Crystal & Space group & System & Functional & Remark & Result \\
\hline
defect chalcopyrite ZnIn$_2$Te$_4$ & - & carriers: both & HSE06 & - & smallest HSE06 direct gap between the first and second conduction bands near the band edge 0.23 eV; smallest HSE06 direct gap between the first and second conduction bands near the band edge (up to 5 eV) 0.23 eV; smallest eigenvalue of the HSE06 hole effective mass tensor 0.46 mₑ; m$_h$* in the heaviest direction (HSE06) 0.56 mₑ; density of states effective mass of holes calculated with the HSE06 hybrid functional 0.45 mₑ; assured DOS mass m$_d$* for holes from HSE06 0.45 mₑ \\
Ag$_2$MgSiO$_4$ & I$\bar{4}$ & - & HSE06 & - & smallest HSE06 direct gap between the first and second conduction bands near the band edge 4.47 eV \\
CdSrO2 & P3m1 & - & HSE06 & or more & smallest HSE06 direct gap between the first and second conduction bands near the band edge 3 eV \\
ordered Cd$_{0.5}$Zn$_{0.5}$Se & I$\bar{4}$2d & carriers: both & HSE06 & - & smallest HSE06 direct gap between the first and second conduction bands near the band edge 1.83 eV; smallest HSE06 direct gap between the first and second conduction bands near the band edge (up to 5 eV) 1.83 eV; smallest eigenvalue of the HSE06 hole effective mass tensor 0.67 mₑ; m$_h$* in the heaviest direction (HSE06) 0.68 mₑ; density of states effective mass of holes calculated with the HSE06 hybrid functional 0.87 mₑ; assured DOS mass m$_d$* for holes from HSE06 0.87 mₑ \\
ZnBPO & R3m & - & HSE06 & or more & smallest HSE06 direct gap between the first and second conduction bands near the band edge 3 eV \\
LiGaGeO4 & R3 & carriers: electrons & HSE06 & - & smallest HSE06 direct gap between the first and second conduction bands near the band edge 2.22 eV; smallest HSE06 direct gap between the first and second conduction bands near the band edge (up to 5 eV) 2.22 eV \\
LiSr$_6$Al$_6$TaO$_{18}$ & R$\bar{3}$ & carriers: electrons & HSE06 & - & smallest HSE06 direct gap between the first and second conduction bands near the band edge 0.12 eV; smallest HSE06 direct gap between the first and second conduction bands near the band edge (up to 5 eV) 0.12 eV \\
NaGaGeO$_4$ & Pnma & carriers: electrons & HSE06 & - & smallest HSE06 direct gap between the first and second conduction bands near the band edge 1.63 eV; smallest HSE06 direct gap between the first and second conduction bands near the band edge (up to 5 eV) 1.63 eV \\
K$_2$HgSiO$_4$ & I$\bar{4}$ & - & HSE06 & or more & smallest HSE06 direct gap between the first and second conduction bands near the band edge 3 eV \\
spinel ZnGa$_2$O$_4$ & - & - & HSE06 & or more & smallest HSE06 direct gap between the first and second conduction bands near the band edge 3 eV \\
Sr6YAl(BO3)6 & R-3 & carriers: electrons & HSE06 & - & smallest HSE06 direct gap between the first and second conduction bands near the band edge 0.55 eV; smallest HSE06 direct gap between the first and second conduction bands near the band edge (up to 5 eV) 0.55 eV \\
HgZn$_2$Te$_2$I$_2$ & P$\bar{4}$m2 & carriers: both & HSE06 & - & smallest HSE06 direct gap between the first and second conduction bands near the band edge 1.5 eV; smallest HSE06 direct gap between the first and second conduction bands near the band edge (up to 5 eV) 1.50 eV; smallest eigenvalue of the HSE06 hole effective mass tensor 0.43 mₑ; m$_h$* in the heaviest direction (HSE06) 1.60 mₑ; density of states effective mass of holes calculated with the HSE06 hybrid functional 0.53 mₑ; assured DOS mass m$_d$* for holes from HSE06 0.53 mₑ \\
HgPtTe2Cl2 & P3121 & carriers: electrons & HSE06 & - & smallest HSE06 direct gap between the first and second conduction bands near the band edge 0.03 eV; smallest HSE06 direct gap between the first and second conduction bands near the band edge (up to 5 eV) 0.03 eV \\
defect chalcopyrite HgAl$_2$Te$_4$ & - & carriers: both & HSE06 & - & smallest HSE06 direct gap between the first and second conduction bands near the band edge 0.76 eV; smallest HSE06 direct gap between the first and second conduction bands near the band edge (up to 5 eV) 0.76 eV; smallest eigenvalue of the HSE06 hole effective mass tensor 0.43 mₑ; m$_h$* in the heaviest direction (HSE06) 0.70 mₑ; density of states effective mass of holes calculated with the HSE06 hybrid functional 0.40 mₑ; assured DOS mass m$_d$* for holes from HSE06 0.40 mₑ \\
Cd2SiO4 & Fddd & - & HSE06 & or more & smallest HSE06 direct gap between the first and second conduction bands near the band edge 3 eV \\
Zn$_4$InO$_5$(NO$_3$) & P2$_1$ & carriers: electrons & HSE06 & - & smallest HSE06 direct gap between the first and second conduction bands near the band edge 1.6 eV; smallest HSE06 direct gap between the first and second conduction bands near the band edge (up to 5 eV) 1.60 eV; HSE06-calculated limited DOS effective mass of electrons 0.36 mₑ \\
CaPbSe$_2$ & I4$_1$/amd & carriers: both & HSE06 & - & smallest HSE06 direct gap between the first and second conduction bands near the band edge 0.00 eV; smallest HSE06 direct gap between the first and second conduction bands near the band edge (up to 5 eV) 0.00 eV; smallest eigenvalue of the HSE06 hole effective mass tensor 0.15 mₑ; m$_h$* in the heaviest direction (HSE06) 5.73 mₑ; density of states effective mass of holes calculated with the HSE06 hybrid functional 1.29 mₑ; assured DOS mass m$_d$* for holes from HSE06 1.29 mₑ \\